Computed values

SnBi2HfO6 in R3 by MACE-MPA-0 (machine-learned potential) => volume 16 Å³ per atom